DFT results

When a Ga atom (neighbours O at 1.82, 1.82 and 1.86 Å; nearest metal Zn at 2.93 Å; 1.79 Å from the defect) at an O vacancy (charge +1; the missing O was bonded to 1 In and 2 Ga; nearest metals Ga at 1.8 Å, Ga at 1.9 Å, In at 2.7 Å, Zn at 3.4 Å and In at 3.5 Å) in amorphous InGaZnO_x (In/Ga/Zn molar ratio 1/3/2) is calculated with LAK on r2SCAN geometries (remark: a learned potential made the glass; this form is never the stable one in HSE06), the l = 0 component of the spin population in the atom's PAW augmentation sphere is 0.042 electrons, the α minus β p-electron population in the atom's PAW sphere is 0.066 electrons and the local d spin magnetization in the PAW sphere is 0.012 electrons. We ran RPBE on rescaled r2SCAN geometries on O at a vacancy trap on the Pt sublattice of platinum dialuminide (space group Fm-3m, #225) (O next to 3 Al, including the vacancy's formation, O taken from H2O with release of H2, removed Pt referred to the pure element) (remark: not checked against measurements) and found that its solution energy E_sol excluding zero-point energy is 2.46 eV and its energy of dissolution (r2SCAN ZPVE included) is 2.23 eV.